At the HSE06+D3 level, ordered GaTe$_{0.5}$Se$_{0.5}$ (P$\bar{6}$m2, no. 187) (ordered, space group P$\bar{6}$m2, 0% unlike pairs) shows an E$_{rel}$ (reference: P$\bar{6}$m2 ordering, 33% unlike pairs) of 0.402 meV per atom.